| crystal | space group | system | functional | result | experiment |
|---|---|---|---|---|---|
| hexagonal SrC6 | P6_3/mmc, No. 194 | - | DFT (r2SCAN) | density 3.33 g/cm³; cohesive energy 6.87 eV/atom; states at Fermi level 0.221 per eV per atom | - |
| orthorhombic PdRh2Si | Pnma, No. 62 | - | DFT (r2SCAN) | density 10.31 g/cm³; energy above competing phases 54 meV/atom; cohesive energy 5.43 eV/atom; states at Fermi level 0.66 per eV per atom | - |
| lead(II) tungstate-III | P2_1/c, No. 14 | - | DFT (r2SCAN) | density 8.93 g/cm³; energy above competing phases 23 meV/atom; cohesive energy 5.75 eV/atom | PbWO4 (tetragonal, I41/a): density = 8.28 g/cm³ |
| orthorhombic MoZrGe | Pnma, No. 62 | NM calculation | DFT (r2SCAN) | density 8.23 g/cm³; cohesive energy 5.72 eV/atom; states at Fermi level 0.398 per eV per atom | - |
| monoclinic Al10Zn2Ta3 | C2/m, No. 12 | - | DFT (r2SCAN) | density 6.60 g/cm³; energy above competing phases 152 meV/atom; cohesive energy 4.32 eV/atom; states at Fermi level 0.33 per eV per atom | - |
| orthorhombic GaZn3SbTe3 | Pmm2, No. 25 | - | r2SCAN+rVV10 | density 5.65 g/cm³; energy above competing phases 32 meV/atom; cohesive energy 2.72 eV/atom | - |
| BaCaLa2O2F6 | Pmma | - | DFT (r2SCAN) | density 5.11 g/cm³; energy above competing phases 31 meV/atom; cohesive energy 6.07 eV/atom | - |
| tetragonal AlNaK2H2F4 | I4/mmm, No. 139 | - | r2SCAN+rVV10 | density 2.66 g/cm³; energy above competing phases 14 meV/atom; cohesive energy 3.94 eV/atom | - |
| orthorhombic Ru2Sr2O7 | Cmc2_1, No. 36 | - | DFT (r2SCAN) | density 5.74 g/cm³; energy above competing phases 28 meV/atom; cohesive energy 5.22 eV/atom | - |
| tetragonal selenium(IV) oxide | P4_12_12, No. 92 | - | r2SCAN+rVV10 | density 4.41 g/cm³; energy above competing phases 53 meV/atom; cohesive energy 3.50 eV/atom | SeO2 (selenolite, P42/mbc): density = 4.162 g/cm³ |
| Ni2GeTe3 | P21 | - | r2SCAN+rVV10 | density 7.96 g/cm³; energy above competing phases 82 meV/atom; cohesive energy 3.72 eV/atom; states at Fermi level 0.51 per eV per atom | - |
| cubic Hf3GeO8 | P-43m, No. 215 | - | DFT (r2SCAN) | density 9.57 g/cm³; energy above competing phases 13 meV/atom; cohesive energy 7.11 eV/atom | - |
| rhombohedral Sn4Tl3CsS6 | R3, No. 146 | - | r2SCAN+rVV10 | density 5.05 g/cm³; energy above competing phases 111 meV/atom; cohesive energy 3.37 eV/atom | - |
| rhombohedral BiAlZnTe | R3m, No. 160 | - | r2SCAN+rVV10 | density 5.93 g/cm³; energy above competing phases 29 meV/atom; cohesive energy 2.86 eV/atom | - |
| rhombohedral Hf7Sr2O16 | R-3, No. 148 | - | DFT (r2SCAN) | density 8.92 g/cm³; energy above competing phases 4 meV/atom; cohesive energy 7.48 eV/atom | - |
| tetragonal TcNb3TiHf | P4mm, No. 99 | - | DFT-PBEsol | density 9.76 g/cm³; energy above competing phases 50 meV/atom; states at Fermi level 1.21 per eV per atom | - |
| hexagonal ScRbS2 | P6_3/mmc, No. 194 | - | r2SCAN+rVV10 | density 3.37 g/cm³; energy above competing phases -61 meV/atom; cohesive energy 4.82 eV/atom | - |
| orthorhombic Rh3LaO6 | Cmcm, No. 63 | - | DFT (r2SCAN) | density 6.74 g/cm³; energy above competing phases 20 meV/atom; cohesive energy 5.35 eV/atom | - |
| Sr2EuMgSi2O8 | P21/c | - | DFT (r2SCAN) | density 4.98 g/cm³; energy above competing phases 0 meV/atom; cohesive energy 6.06 eV/atom | - |
| Zr2CuZn | Fm-3m | - | DFT (r2SCAN) | density 7.22 g/cm³; energy above competing phases 58 meV/atom; cohesive energy 4.37 eV/atom; states at Fermi level 0.91 per eV per atom | - |
| Li2Ca11Si4S14 | P-3m1 | - | r2SCAN+rVV10 | density 2.48 g/cm³; energy above competing phases 34 meV/atom; cohesive energy 4.87 eV/atom | - |
| trigonal Be3PoTe2 | P3m1, No. 156 | - | r2SCAN+rVV10 | density 5.83 g/cm³; energy above competing phases 5 meV/atom; cohesive energy 3.52 eV/atom | - |
| orthorhombic MgCaLi3Ge4 | Amm2, No. 38 | - | DFT (r2SCAN) | density 3.54 g/cm³; energy above competing phases 220 meV/atom; cohesive energy 2.90 eV/atom; states at Fermi level 0.29 per eV per atom | - |
| tetragonal W4YC4 | I4/m, No. 87 | - | DFT (r2SCAN) | density 12.85 g/cm³; energy above competing phases 81 meV/atom; cohesive energy 7.57 eV/atom; states at Fermi level 0.42 per eV per atom | - |